Simulation summary

crystal & space group & case & functional & remark & result \\
\hline
rhodium boride Rh$_5$B$_4$ & P6$_3$/mmc & -1.5% [11-20] uniaxial strain & r2SCAN & doubtful & DOS within ~0.4 eV of E$_F$ 0.313 states/eV per atom \\
titanium ruthenium platinum silicide TiRuPt$_2$Si$_8$ & P2/m & at p = 4 GPa & rSCAN & - & DOS within ~0.4 eV of E$_F$ 0.333 states/eV per atom \\
Ru3IrO8 & C2/m & +0.75% biaxial strain in the (001) plane & PBEsol & - & DOS within ~0.4 eV of E$_F$ 0.542 states/eV per atom; strain energy 1.150 meV atom⁻¹; average in-plane normal stress (+ tensile, − compressive) 2.422 GPa \\
WMoN2 & C2/m & - & PBE & doubtful: the average over energy may be far from the value at the Fermi level itself, and can even change the other way & DOS within ~0.4 eV of E$_F$ 0.458 states/eV per atom \\